Calculated properties

At the r2SCAN level, MoFe2Al [Fm-3m, cubic] (remark: not the ground state) shows a magnetization M of 0.23 μ_B/atom. At the PBEsol level, the (1 1 0) surface plane of MnGaSi [I4/mmm, tetragonal] (film thickness 8.3 Å) shows a magnetization M of 0.39 μ_B/atom. According to r2SCAN, the (1 1 0) surface plane of Fe2Co [I4/mmm, tetragonal] (film thickness 5.9 Å) has a magnetization M of 2.53 μ_B/atom. According to r2SCAN, nickel(II) stannate [R-3, rhombohedral] has a magnetization M of 0.40 μ_B/atom.